DFT results

Compound & Symmetry & System & observed & Functional & Remark & Result \\
\hline
VAu3 & Pm-3m & lattice fixed to that of VRh3 & - & TPSS & - & DOS within ~0.2 eV of E_F 0.780 states/eV per atom; average band velocity magnitude at E_F 2.738 10⁵ m/s; spin polarization ratio near the Fermi energy 23.11 %; maximum local spin moment 2.440 μ_B \\
In2Si4O11 & P-1 & - & - & HSE06+D3 & - & cell volume per atom 14.9 A^3/atom \\
Ti4CoHg3 & P4/mmm & lattice fixed to that of Ti4CoZn3 & - & DFT (PBEsol) & - & DOS within ~0.2 eV of E_F 1.199 states/eV per atom; c11 279.2 GPa; c12 237.4 GPa; c13 260.6 GPa; c33 279.3 GPa; c44 -116.8 GPa \\
C20H14N2O8 & P-1 & at 8 GPa & - & rVV10 & doubtful: the cell isn't fully relaxed; without LO-TO splitting & ω_max(Γ) 3211 cm-1 \\
LuSbO4 & I4_1/a & - & - & r2SCAN+D3(BJ) & without LO-TO splitting & ω_max(Γ) 747 cm-1 \\
CaFeSb2O6 & R3 & - & - & PET-OMat-S (machine-learned potential) & - & bulk modulus B 70 GPa \\
Fe3As & Pm-3n & - & - & MS-PBEl & - & formation energy from the elements -0.09 eV atom⁻¹ \\
FeB-type TiSi & - & under +4.5% shear between [010] and [001] & unstrained TiSi (Pnma): band gap = 0 eV (metallic, no gap) & HSE06 hybrid DFT & - & computed bandgap 0.00 eV \\
K2OsO2F4 & C2/m & - & - & DFT (PBEsol) & doubtful: two programs disagree under PBEsol & formation energy from the elements -2.06 eV atom⁻¹ \\
VWO5 & C2/c & - & - & DFT (PBEsol) & - & cell volume per atom 14.5 A^3/atom \\
HgCu8 & I4/mmm & - & - & GFN1-xTB (tight binding) & - & c44 11.30 GPa; polycrystalline Poisson's ratio ν (Hill average) 0.383; speed of sound (longitudinal, polycrystalline) 2.578 km/s; isotropic aggregate V_S 1.122 km/s; θ_D^el 153.3 K \\
Ag5FI4 & I4/mmm & - & - & B3LYP & - & computed bandgap 1.66 eV \\
ordered Ag2Si0.5Ge0.5S3 & P1 & uniaxial [100] strain of -1% & - & r2SCAN meta-GGA & - & average electron effective mass 0.21 m₀ \\
CaPdGa4 & Cmcm & - & - & r2SCAN meta-GGA & - & cell volume per atom 18.4 A^3/atom \\
Li4CoSn2S7 & C2 & - & - & DFT (PBEsol) & - & computed bandgap 0.38 eV \\
Rb3TcO4 & I-42m & -1% uniaxial strain along [100] & - & HSE06 hybrid DFT & - & computed bandgap 2.25 eV \\